Computed values

Q: What does PBEsol+DMFT give for CrNi6Sb (P4/mmm)?
A: The theoretical band-gap energy is 0.00 eV.

Task: estimate the optB88-vdW result for Sb2O3 (P21/c) (remark: doubtful: it relaxed to a cell whose proportions differ from the given one's by over 8%).
Answer: energy relative to the Pccn phase 34.38 meV per atom